crystal & symmetry & method & ΔE$_f$ [eV/atom] \\
\hline
Na$_2$PtIr$_2$Se$_6$ & C2/m & r²SCAN & -0.7 \\
Ag$_3$Sc$_3$TiSe$_8$ & R$\bar{3}$m & r²SCAN & -1.2 \\
K2Ag4S3 & C2/m & r²SCAN & -0.6 \\
CaPuGe$_2$O$_7$ & C2 & r2SCAN+U & -2.7 \\
Ti$_2$Fe$_3$Ir & P6$_3$/mmc & r²SCAN & -0.4 \\
LiGdSeS & R3m & r²SCAN & -2.0 \\
Pb$_4$Zr$_2$Sb$_2$O$_{13}$ & Imm2 & r²SCAN & -2.1 \\
Tl$_2$HfCl$_2$F$_4$ & C2/m & r2SCAN+rVV10 & -2.7 \\
Cd2GeBr6 & P-31m & r2SCAN+rVV10 & -0.9 \\
Ca$_2$Ni$_3$Rh & R$\bar{3}$m & r²SCAN & -0.2 \\
BaPdPt$_2$Ga$_4$ & R$\bar{3}$m & r²SCAN & -0.7 \\
C12H18Fe3N4O18 & P-1 & r2SCAN+U+rVV10 & -0.9 \\
NaInAl$_2$Br$_8$ & P$\bar{3}$m1 & r2SCAN+rVV10 & -1.2 \\
Pa$_2$Am$_4$O$_{11}$ & C2 & r²SCAN & -3.6 \\
CeCl₆Rb₂ & P3̄m1 & r2SCAN+rVV10 & -2.4 \\
Co$_5$PtS$_8$ & F$\bar{4}$3m & r²SCAN & -0.5 \\
Ti$_2$VIr & P4/mmm & r²SCAN & -0.6 \\
Ce$_3$Pr$_5$N$_8$ & R$\bar{3}$m & r²SCAN & -1.6 \\
La$_2$Fe$_5$Si$_4$ & Fmmm & r²SCAN & -0.4 \\
TaNi$_6$Al & P6$_3$/mmc & r²SCAN & -0.4 \\
Cs$_3$BaCe$_2$S$_6$ & C2/m & r2SCAN+rVV10 & -2.0 \\
BaY$_2$Se$_3$ & P$\bar{3}$m1 & r2SCAN+rVV10 & -2.1 \\
CsCuPo & C2/m & r2SCAN+rVV10 & -0.6 \\
CaMnPH & P4/nmm & r²SCAN & -0.9 \\
TlNbB$_2$O$_6$ & Pna2$_1$ & r²SCAN & -2.5 \\
Cs$_4$CuGe$_2$O$_7$ & P$\bar{1}$ & r²SCAN & -1.7 \\
Y2Pt4AgGe3 & P-4m2 & r²SCAN & -0.8 \\
La$_4$Co$_2$Ag$_5$ & P2/m & r²SCAN & -0.1 \\
Sr$_4$GeTe$_5$ & I4 & r2SCAN+rVV10 & -1.6 \\
SrNiAuP & P4/nmm & r²SCAN & -0.8 \\
Ca$_2$CdCl$_6$ & C2/m & r2SCAN+rVV10 & -2.3 \\
Ba$_4$SrBi$_3$O$_{12}$ & Im$\bar{3}$m & r²SCAN & -2.1 \\